Simulation summary

Within r²SCAN, Ti3NbAl2N2 in P3m1 is found to have a formation energy from the elements of -1.19 eV atom⁻¹.